First-principles data

Calculations on TlNaPo [P4/nmm] with r²SCAN+rVV10 yield an average QTAIM atomic volume of Na of 10.2 Å³, an average QTAIM atomic volume of Tl of 36.4 Å³ and an average QTAIM atomic volume of Po of 53.5 Å³.
With r²SCAN, we obtain for the La-Ir-Zn compound La₄Ir₂Zn [Cm] a ⟨q_Bader⟩(La) of 1.22 e, a ⟨q_Bader⟩(Ir) of -1.91 e and a ⟨q_Bader⟩(Zn) of -1.05 e.
With r²SCAN, we obtain for holmium platinum silicide (HoPt₂Si₂) [P4/nmm] a C11 of 239 GPa, a C12 of 101 GPa, a C13 of 155 GPa, a C33 of 246 GPa, a C44 of 65.2 GPa and a C66 of 5.4 GPa.
With r²SCAN+rVV10, we obtain for Sb₄O₂S₃ [P-1] a C44 of 9.4 GPa, a C55 of 9.8 GPa, a C66 of 12.0 GPa, a C14 of -0.9 GPa, a C15 of -1.2 GPa and a C16 of -3.8 GPa.